Simulation summary

Within DFT (PBEsol), ordered BaGaAlSe3.5S0.5 (Cm) is found to have a calculated energy gap of 1.82 eV.
the (10-10) MgSc4PtCu2 surface (R-3m) (5.4-Å-thick slab) was studied in r2SCAN meta-GGA, where its calculated energy gap equals 0.00 eV.